According to DD-r2SCANH, K2Si4O9 (P63/m) has a minimum direct energy gap less the fundamental gap with the dielectric-dependent hybrid DD-r²SCANH of 0.37 eV.
According to r2SCAN+U, the (010) surface of TlBa2FeO5 (thallium barium iron oxide) (C2/c, #15) (remark: may be polar) has an E_surf of 1.0 J/m².
According to r²SCAN, the (11-20) surface of ZnHfN2 (zinc hafnium nitride) (P3m1, #156) has an E_surf of 1.7 J/m².
At the r²SCAN level, the (0001) surface of Ti5Si3N (P63/mcm, #193) shows an E_surf of 2.2 J/m².
At the r²SCAN level, the Mn-Fe-Co compound MnFeCo2 (P4/mmm, #123) shows a shear modulus μ of 124 GPa and a Young's modulus of 310 GPa.
At the r²SCAN level, In2AlN3 (indium aluminum nitride) (Cmc21, #36) shows a static dielectric constant κ of 11.
According to HSE, Nb2O3 (C2/c) has a cell volume per atom of 11 Å³ per atom.
According to r2SCAN+rVV10, indium (In) (Fm-3m, #225) has a magnetic moment per atom of 0.0 μB per atom.
At the MPB, on r2SCAN with the gap of HSE06 level, the Os-Sn compound Os2Sn3 (Pbcn, #60) (remark: the shortest wavelength that was tried) shows a lower wavelength bound of a waveguide's anomalous-dispersion regime of 2011 nm.
At the r2SCAN+DMFT at 600 K with a fixed double counting level, the Fe-Co-Ga compound Fe2CoGa (F-43m, #216) shows a DMFT-calculated visible light transmission (VLT) through a 10 nm metal layer of 24 %, an Eg from paramagnetic DMFT optics of 0.0 eV, a DMFT optical conductivity integrated up to 0.5 eV, normalized to the band-structure value of 82 %, a DMFT-calculated linear absorption coefficient for 5000 nm light of 20.4 per μm, a DMFT-calculated reflectivity R at λ = 5000 nm of 78 % and a solar-weighted absorptance of a smooth, flat surface from dynamical mean-field theory of 38.5 %.
At the r²SCAN level, Ni3PdSi4 (nickel palladium silicide) (Pm, #6) shows an intrinsic resistivity at 300 K of 12 μΩ cm.
At the Boltzmann equation in r2SCAN level, Ti3GeO8 (C222) shows a fraction of the phonon thermal conductivity carried by interband tunneling at 300 K (r2SCAN BTE) of 6.87 %, a max/min LTC anisotropy at 300 K (DFT-r2SCAN + BTE) of 1.46, a smallest eigenvalue of the κL tensor at 300 K (r2SCAN-BTE) of 8.82 W m-1 K-1, a mean phonon Γ/ω at 300 K (r2SCAN BTE) of 2.56 %, a r2SCAN BTE lattice thermal conductivity at 300 K, averaged over x, y and z of 11.49 W m-1 K-1 and a direction-averaged κL (r2SCAN, 300 K, 20 nm grains) of 5.08 W m-1 K-1.